orthorhombic Ni5FeV2 (#65)
functional: DFT-PBEsol
DOS within ~0.2 eV of E_F: 0.885 states/eV per atom
spin polarization near the Fermi level: -43.17 %
maximum spin magnetic moment on a single atom: 1.734 μB

orthorhombic Sc4AsSe3 (#65), uniaxial strain ∥ [010]: +3%
functional: DFT-HSE06
DOS within ~0.2 eV of E_F: 0.386 states/eV per atom

Hf3Pb (Pm-3m)
functional: DFT-PBEsol
DOS within ~0.2 eV of E_F: 0.994 states/eV per atom
⟨v_F⟩: 3.108 10⁵ m/s

tetragonal InNi2Nb2 (#127)
functional: optB88-vdW
DOS within ~0.2 eV of E_F: 0.881 states/eV per atom

orthorhombic Al3Ni3Ru2Si2 (#38), biaxially strained by +2% in the (001) plane
functional: DFT-r2SCAN
DOS within ~0.2 eV of E_F: 0.312 states/eV per atom
energy difference ΔE with respect to the unstrained lattice: 11.47 meV atom⁻¹
average in-plane stress (tensile positive): 7.388 GPa

tetragonal Au5Co (#123), biaxially strained by +0.75% in the (001) plane
functional: r²SCAN+rVV10
DOS within ~0.2 eV of E_F: 0.355 states/eV per atom
spin polarization near the Fermi level: -29.29 %
maximum spin magnetic moment on a single atom: 2.114 μB
energy difference ΔE with respect to the unstrained lattice: 0.791 meV atom⁻¹
average in-plane stress (tensile positive): 1.118 GPa

hexagonal NiAgCo4 (#187)
functional: DFT-PBEsol
DOS within ~0.2 eV of E_F: 0.711 states/eV per atom
spin polarization near the Fermi level: -56.20 %
Voigt–Reuss–Hill shear modulus: 85.19 GPa
VRH Young's modulus: 223.8 GPa
C11: 347.1 GPa
C12: 155.8 GPa

trigonal SnW2Te4Se2 (#156)
functional: MS-PBEl
DOS within ~0.2 eV of E_F: 0.147 states/eV per atom